DFT results

rutile GeO2, (As_Ge–H_i) defect complex, charge +1, spin 1/2, about C1 symmetry, nucleus: H with 1 O at 0.99 Å, part of the defect, 2.52 Å from the atom with the most spin by DD-PBE0 on HSE06 geometries (remark: this charge is never the stable one) -> A_iso(¹H) -7.24 MHz, axial component b of the ¹H hyperfine tensor (with A∥ = a + 2b) 5.18 MHz, local spin population from Voronoi analysis 0.002 electrons
monoclinic HfO2 (P2_1/c), (Nb_Hf–H_i) defect complex, charge -1, spin 1/2, about C1 symmetry, nucleus: H with 1 Nb at 1.76 Å and 1 Hf at 2.26 Å, part of the defect, 1.76 Å from the atom with the most spin by HSE -> A_iso(¹H) -43.4 MHz, axial component b of the ¹H hyperfine tensor (with A∥ = a + 2b) 9.17 MHz, local spin population from Voronoi analysis -0.005 electrons, local s-channel spin population (PAW-sphere projection) -0.011 electrons
diamond (C), (Mg_C–H_i) defect complex, charge +1, spin 1, about C3v symmetry, nucleus: H with 1 C at 1.01 Å and 1 Mg at 1.58 Å, part of the defect, 2.22 Å from the atom with the most spin by HSE -> A_iso(¹H) 2.39 MHz, axial component b of the ¹H hyperfine tensor (with A∥ = a + 2b) -0.35 MHz, local spin population from Voronoi analysis 0.042 electrons, local s-channel spin population (PAW-sphere projection) 0.001 electrons, spin-up minus spin-down p occupation in the atom's PAW sphere -0.001 electrons
cassiterite (SnO2), (Zn_Sn–H_i) defect complex, charge 0, spin 1/2, about C1 symmetry, nucleus: H with 1 O at 0.98 Å, part of the defect, 2.97 Å from the atom with the most spin by r2SCAN on HSE06 geometries -> A_iso(¹H) -0.07 MHz, axial component b of the ¹H hyperfine tensor (with A∥ = a + 2b) 2.25 MHz, local spin population from Voronoi analysis -0.001 electrons